a hydrogen-like model (on r2SCAN+rVV10's band mass) predicts that an Al interstitial in Bi2 Ge1 S4 [R-3m] (remark: a hydrogen-like estimate) has a defect donor level below the conduction band edge of 0.00 eV and an ionisation energy of the defect's deepest level with respect to the closer band edge of 0.01 eV.
r²SCAN predicts that CaNi5 [P6/mmm] (no spin) has an atomic volume of 13.2 Å^3/atom.
optB86b-vdW predicts that In1 O1 Rb1 [C2/m] has a magnetic moment per atom of 0.00 μB per atom.
r²SCAN gives ordered Hf0.25Zr0.75O2 [P1] an energy gain upon hole self-trapping of 0.40 eV, a hole polaron level depth (ε_pol − E_VBM) of 1.25 eV and an O-centered hole polaron level depth of 1.25 eV.